First-principles data

Ru(dmbd)(CO) adsorbed on Ru(0001), dmbd: 2,3-dimethylbutadiene | rev-vdW-DF2 | nearest-neighbour distance from adsorbate Ru to surface Ru 2.42 angstrom | closest C(ads)–Ru(surf) contact 2.10 angstrom | max. Ru-C bond length (adsorbate) 2.23 angstrom | longest intra-adsorbate C-C bond length 1.52 angstrom | d(C–O) in the adsorbate 1.19 angstrom